Q: What does HSE06 hybrid DFT give for an interstitial As atom (Asᵢ) in 3C-carborundum (remark: a lower state may be missing; an unsure finite-size correction; the guest may have taken a host atom's site; this method missed its lab check)?
A: The (5+/2+) charge transition level above the VBM is 0.77 eV and the (5+/2+) charge transition level below the CBM is 1.46 eV.

Task: estimate the r²SCAN+rVV10 result for an adatom of H on free-standing monolayer 2H-WS2 (remark: the same atoms are lower as another defect; such values missed their lab check).
Answer: (+/0) charge transition level above the VBM 1.03 eV, (+/0) charge transition level below the CBM 0.94 eV and defect level ε(+1/0) with respect to the vacuum level -4.92 eV

Q: What does HSE06 hybrid DFT give for Sc on the Ta site (Sc_Ta) in B-ditantalum pentoxide (space group No. 15) (remark: less sure for a partly filled d or f shell; the host's gap is unsure)?
A: The (0/2-) charge transition level above the VBM is 1.17 eV and the (0/2-) charge transition level below the CBM is 3.59 eV.

Q: What does HSE06 hybrid DFT give for P_S defect in a free-standing 1T-HfS₂ monolayer (remark: a charge is only barely stable; such values missed their lab check)?
A: The (2+/+) charge transition level above the VBM is 0.04 eV, the (2+/+) charge transition level below the CBM is 2.14 eV and the defect level ε(+2/+1) with respect to the vacuum level is -7.01 eV.

Q: What does HSE06 hybrid DFT give for Ga substitutional at the S site of freestanding single-layer 2H-MoS₂ (remark: such values missed their lab check)?
A: The (+/0) charge transition level above the VBM is 0.69 eV, the (+/0) charge transition level below the CBM is 1.53 eV, the defect level ε(+1/0) with respect to the vacuum level is -5.68 eV, the (0/-) charge transition level above the VBM is 1.66 eV, the (0/-) charge transition level below the CBM is 0.56 eV and the defect level ε(0/-1) with respect to the vacuum level is -4.71 eV.

Q: What does HSE06 hybrid DFT give for the N dopant at the O site of amorphous In-Zn-O with cation ratio In:Zn = 1:2 (at an O site originally bonded to Zn at 1.93 Å, Zn at 2.07 Å, Zn at 2.07 Å, Zn at 2.15 Å, Zn at 2.16 Å) (remark: a learned potential made the glass; not checked against measurements, and a related check on crystals missed; one site in one model)?
A: The (+/-) charge transition level above the VBM is 1.33 eV.

Task: estimate the DD-r²SCAN result for Si on In's site next to interstitial O in bixbyite In2O3 (space group Ia-3) (in its lowest form at each charge) (remark: not checked against measurements).
Answer: (2+/+) charge transition level above the VBM 1.01 eV, linear pressure coefficient of ε(+2/+1) − E_VBM -6 meV/GPa and pressure coefficient of the energy separation from the (+2/+1) level up to the CBM 41 meV/GPa

Task: estimate the r²SCAN with HSE06 band edges result for an interstitial Co atom (Coᵢ) in wurtzite gallium mononitride (remark: a lower state may be missing; less sure for a partly filled d or f shell; the host's gap may be too narrow).
Answer: (2+/+) charge transition level above the VBM 1.07 eV, (2+/+) charge transition level below the CBM 2.15 eV, (+/0) charge transition level above the VBM 3.02 eV and (+/0) charge transition level below the CBM 0.20 eV

Q: What does DD-r²SCAN give for interstitial As (Asᵢ) in zincblende gallium monoarsenide (space group No. 216) (minimum-energy configuration at every charge state)?
A: The (+/0) charge transition level above the VBM is 0.88 eV, the linear pressure coefficient of ε(+1/0) − E_VBM is -23 meV/GPa and the pressure coefficient of the energy separation from the (+1/0) level up to the CBM is 137 meV/GPa.

Q: What does DD-RSH-CAM give for Re on the Si site (Re_Si) in α-trisilicon tetranitride (Wyckoff position 6c, coordinated by 4 N at an average distance of 1.74 Å) (remark: spin-orbit coupling matters here, and is left out; less sure for a partly filled d or f shell)?
A: The (-/3-) charge transition level above the VBM is 6.07 eV and the (-/3-) charge transition level below the CBM is 1.18 eV.

Task: estimate the HSE06 hybrid DFT result for Sb on the Al site (Sb_Al) in zincblende aluminum monophosphide.
Answer: (2+/+) charge transition level above the VBM 1.27 eV, (2+/+) charge transition level below the CBM 1.01 eV, (+/0) charge transition level above the VBM 1.68 eV and (+/0) charge transition level below the CBM 0.60 eV

Task: estimate the r²SCAN with HSE06 band edges result for Ir on the Zr site (Ir_Zr) in tetragonal zirconium(IV) oxide (remark: spin-orbit coupling matters here, and is left out; less sure for a partly filled d or f shell; an unsure finite-size correction; the host's gap may be too narrow).
Answer: (7+/5+) charge transition level above the VBM 1.09 eV and (7+/5+) charge transition level below the CBM 4.62 eV

Q: What does r²SCAN with HSE06 band edges + a hydrogenic model with r²SCAN's band mass give for an interstitial Li atom (Liᵢ) in cubic aluminium arsenide (remark: a lower state may be missing)?
A: The (+/0) charge transition level above the VBM is 2.05 eV and the (+/0) charge transition level below the CBM is 0.04 eV.

Q: What does r²SCAN with HSE06 band edges give for an interstitial Ar atom (Arᵢ) in polar orthorhombic hafnium(IV) oxide (space group No. 29) (remark: the carriers may be the host's own; a lower state may be missing; the host's gap may be too narrow; the carriers probably lie mostly on the host's atoms; the guest may have taken a host atom's site)?
A: The (2+/0) charge transition level above the VBM is 1.55 eV and the (2+/0) charge transition level below the CBM is 4.54 eV.

Task: estimate the HSE06 on r²SCAN geometries result for an extra Mo atom in amorphous SiO2 with one OH group to six Si (mean over cells' lowest sites) (remark: not checked against measurements; the glass is a bond-switching model).
Answer: (3+/2+) charge transition level above the VBM 1.34 eV, (2+/+) charge transition level above the VBM 2.62 eV and (+/0) charge transition level above the VBM 4.13 eV

Task: estimate the DD-RSH-CAM result for an interstitial Ti atom (Tiᵢ) in zincblende aluminium antimonide (remark: a lower state may be missing; spin-orbit coupling matters here, and is left out; a less sure level; less sure for a partly filled d or f shell; this method missed its lab check).
Answer: (2+/+) charge transition level above the VBM 0.45 eV and (2+/+) charge transition level below the CBM 1.34 eV

Q: What does DD-RSH-CAM give for Ga on Ba's site in tetragonal BaTiO3 (space group P4mm) (remark: the perfect host is probably unstable at 0 K; this method missed its lab check)?
A: The (+/-) charge transition level above the VBM is 3.56 eV and the (+/-) charge transition level below the CBM is 0.78 eV.

Q: What does PBEsol on r²SCAN geometries give for Mo interstitial in hydrogenated amorphous silicon nitride (a-SiN:H, 20 at.% H) (mean over the most stable site of each cell) (remark: not checked against measurements; the glass is a bond-switching model; this method may prefer other sites; the guest binds to a flaw of the glass in some cells)?
A: The (3+/2+) charge transition level above the VBM is 0.23 eV.

Task: estimate the HSE06 hybrid DFT result for W on the Hf site (W_Hf) in hafnium zirconate (space group No. 7) (spin-polarized, total moment 2 μB at charge state 0 and 3 μB at charge state -1).
Answer: (0/-) charge transition level above the VBM 4.74 eV and (0/-) charge transition level below the CBM 0.88 eV

Q: What does DD-RSH-CAM give for interstitial Ti in In3AlAs4 (space group P-43m) (an ordered alloy) (remark: a lower state may be missing; spin-orbit coupling matters here, and is left out; less sure for a partly filled d or f shell; this method missed its lab check)?
A: The (3+/2+) charge transition level above the VBM is 0.35 eV, the (3+/2+) charge transition level below the CBM is 0.80 eV, the (2+/+) charge transition level above the VBM is 0.96 eV and the (2+/+) charge transition level below the CBM is 0.19 eV.

Task: estimate the r²SCAN+rVV10 result for substrate-free 1L 2H-MoSe₂ containing an intralayer Cr interstitial (remark: the same atoms are lower as another defect; such values missed their lab check).
Answer: (0/-) charge transition level above the VBM 1.48 eV, (0/-) charge transition level below the CBM 0.09 eV and defect level ε(0/-1) with respect to the vacuum level -4.10 eV

Q: What does rev-vdW-DF2 give for an adatom of Hf on free-standing monolayer InSe (remark: such values missed their lab check)?
A: The (2+/+) charge transition level above the VBM is 0.16 eV, the (2+/+) charge transition level below the CBM is 1.31 eV and the defect level ε(+2/+1) with respect to the vacuum level is -6.00 eV.

Q: What does rev-vdW-DF2 give for one Au adatom on unsupported puckered single-layer SnSe (remark: such values missed their lab check)?
A: The (+/-) charge transition level above the VBM is 0.52 eV, the (+/-) charge transition level below the CBM is 0.49 eV and the defect level ε(+1/-1) with respect to the vacuum level is -4.01 eV.

Q: What does HSE06 hybrid DFT give for Hf on the Mg site (Hf_Mg) in magnesium aluminium oxide spinel (remark: spin-orbit coupling matters here, and is left out; less sure for a partly filled d or f shell; the host's gap may be too narrow)?
A: The (2+/+) charge transition level above the VBM is 5.84 eV, the (2+/+) charge transition level below the CBM is 1.34 eV, the (+/0) charge transition level above the VBM is 6.72 eV and the (+/0) charge transition level below the CBM is 0.47 eV.